DFT results

[rev-vdW-DF2] the reaction cyclo[C(CH2)CCHCHCH]* → cyclo[C(CH2)CCCHCH]* + H* on Al-terminated D023-ZrAl3(110) (remark: not checked against measurements): reaction energy (each species adsorbed separately) = -0.23 eV
[ωB97M-V//r2SCAN+rVV10] otherwise H-passivated Ge(001)-2×1 surface, reaction BCl2* + H* → BCl* + HCl(g) (elimination from an adsorbed fragment; the group's Cl leaves with the other site's H, and its B atom bonds to that site) at neighbouring atoms of two dimers in one row (Ge-BCl2 and Ge-H), periodic surface cell, 2.56 nm² (remark: not checked against measurements): reaction energy (to the separated products) = 2.54 eV, reaction energy (to the adsorbed products, before desorption) = 2.35 eV, desorption energy of the gaseous product = 0.19 eV
[r2SCAN on r2SCAN+rVV10 geometries] porous carbon-doped oxide (SiCOH) with a methyl-to-silicon ratio of 2:3 (Si27C18O45H54 supercell), reaction Si-CH3 + CH3OH → Si-OCH3 + CH4 of one molecule with one Si-CH3 bond, one site picked for a low-lying TS, d(Si–C) = 1.84 Å, attacked Si bound to 3 O + 1 C, leaving C to 3 H + 1 Si, ∠Si–C–X = 110°, 111°, 111° (remark: the same calculation in r2SCAN+rVV10 missed its lab check on reaction energies; the glass is a bond-switching model): reaction energy (from the free gas and the empty glass, with the by-product removed to the gas, negative if favourable) = -1.22 eV
[RPBE//r2SCAN+rVV10] Si(110), with one F on each top Si atom, etch step (*Si)(*SiF)2SiF + Cl2(g) → (*Si)(*SiF)SiClF + *SiClF (Cl2 breaking the Si-Si chain bond), 1.25 nm² cell (remark: not checked against measurements; other bonds change too): reaction energy (from the separated reactants to the product, at the best site found) = -0.67 eV
[rev-vdW-DF2] splitting of Si3H8* into SiH3SiH2* and SiH3* on the silicon-terminated (110) face of Mo3Si already carrying 5.9 adsorbed iodine atoms per square nanometer, cell cross-section 1.35 nm^2 (remark: not checked against measurements; it may split as it lands; an adsorbed state may be short-lived): reaction energy (each species adsorbed separately) = 0.48 eV
[RPBE//rev-vdW-DF2] elementary step Al(CH3)3F* + RuF4* → Al(CH3)2F* + Ru(CH3)F4* on Al/Ru-terminated RuAl(110) (remark: this method puts whole depositions too far uphill; a bond is so stretched that an adsorbate may be little more than its pieces): reaction energy (each species adsorbed separately) = -0.69 eV
[rev-vdW-DF2//r2SCAN+rVV10] Ti(0001) with 0.8×10¹⁴ Br/cm² on its terrace, etch step *TiBr + *Br → TiBr2(g) (the Ti is an adatom, and takes Br from the terrace), 1.19 nm^2 surface supercell (remark: not checked against measurements; its electronic state is in doubt; other bonds change too; r2SCAN+rVV10's magnetism here may be an artefact): reaction energy (to the adsorbed products, before desorption) = 0.07 eV
[optB88-vdW//rev-vdW-DF2] reaction H2* → 2 H* on Si-terminated NiSi2(111) precovered with 13.0 Ni per nm², cell cross-section 1.15 nm^2 (remark: not checked against measurements): reaction energy (each species adsorbed separately) = 0.37 eV